Computed values

ScAuCuGa [F-43m], (110) surface, 4.5 Å film
functional: r²SCAN+SOC
electron work function: 3.99 eV

Al3Ni2Y [P6/mmm, no. 191], neutral Y vacancy (VY) (6-fold site), 36-site supercell, all Δμ = 0 relative to the elemental phases
functional: PBEsol
E_f: 3.77 eV

Ba3SrMg2S4Br4 [Amm2]
functional: HSE06
mixing enthalpy with respect to I4/mmm Ba2MgS2Br2 and I4/mmm Sr2MgS2Br2: 1.208 meV/atom

ZnRhIrTa [I-4m2, no. 119], neutral Ta vacancy (VTa), 32-site supercell, all Δμ = 0 relative to the elemental phases
functional: HSE06
remark: doubtful: it includes the strain energy of another functional's geometry
E_f: 4.45 eV

AgPt3La2Ge4 [C222, no. 21], Zn-on-Ge substitution (ZnGe) (site 3 of 3), 1 out of 12
functional: PBEsol
energy of substitution: 0.84 eV

AlGaS3 [Cmc21, no. 36], neutral Al vacancy (VAl), supercell size: 30 atoms
functional: r²SCAN+D3(BJ)
average outward displacement of the defect's nearest neighbors: 0.048 angstrom
maximum host-atom displacement: 0.350 angstrom

ZnPt3Sb2 [Cmcm, no. 63]
functional: PBEsol
V/N: 19.0 Å³ per atom

CaCuBN [P4/nmm]
functional: LDA
near-Fermi-level density of states (DOS, window half-width ≈ 0.4 eV): 0.266 states/eV per atom

PtIrW2 [P4/mmm, no. 123], (110) surface, film thickness 5.8 Å
functional: r²SCAN+rVV10+SOC
electron work function: 4.83 eV

Zn6NiIrBa2 [R-3m, no. 166]
functional: MACE-MPA-0 (machine-learned potential)
remark: without LO-TO splitting
maximum zone-center phonon frequency (no LO-TO splitting): 256 cm^-1

Fe6BGe2 [P-62m, no. 189], neutral Fe on the Ge site (FeGe), supercell size: 27 atoms
functional: PBEsol
average outward displacement of the defect's nearest neighbors: 0.006 angstrom
maximum host-atom displacement: 0.199 angstrom

Al5Ga3As3Sb5 [Cm, no. 8], Se-on-As substitution (SeAs) (site 1 of 3), 1 out of 9
functional: r2SCAN
length of lattice vector a: 7.365 angstrom
lattice constant b: 4.249 angstrom
cell parameter along the c axis: 27.68 angstrom